MnInAlS4 (Imma)
functional: r²SCAN
bulk over shear modulus: 2.24
longitudinal sound speed: 5.94 km/s
transverse sound speed: 3.15 km/s
mean sound speed: 3.52 km/s
Debye temperature: 384 K
minimum lattice thermal conductivity: 0.91 W/(m K)

Sr2SiTe2S2 (P21/m)
functional: r²SCAN+rVV10
bulk over shear modulus: 1.77
longitudinal sound speed: 3.83 km/s
transverse sound speed: 2.17 km/s
mean sound speed: 2.42 km/s
Debye temperature: 236 K
minimum lattice thermal conductivity: 0.49 W/(m K)